Calculated properties

Formula & Space group & System & Method & Surface energy σ [J/m2] \\
\hline
Al3Ca4Si3 & #164 & (0001) surface & r2SCAN meta-GGA & 0.3 \\
CuLaSi & #194 & (10-11) surface & r2SCAN meta-GGA & 1.3 \\
Ti3Nd4O12 & #148 & (0001) surface & r2SCAN meta-GGA & 1.1 \\
Rh2Th3B2C3 & #139 & (110) surface & r2SCAN meta-GGA & 1.5 \\
SnAgY & #186 & (10-11) surface & r2SCAN meta-GGA & 1.3 \\
InBaSiH & #166 & (0001) surface & r2SCAN+rVV10 & 0.4 \\
SnPt5 & #189 & (11-20) surface & r2SCAN meta-GGA & 1.4 \\
ThNTe & #139 & (105) surface & r2SCAN+rVV10 & 0.9 \\